Calculated properties

compound & space group & functional & result \\
\hline
Ba2InF7 & No. 14 & r²SCAN & mh* at 21° from [101] 50 m_0 \\
LaYPd6 & P4/mmm & r²SCAN & absorption cross section per unit volume of a small sphere in water from 400 to 700 nm 8.7 μm²/μm³; absorption cross section per unit volume of a small sphere in water from 700 to 1350 nm 6.0 μm²/μm³ \\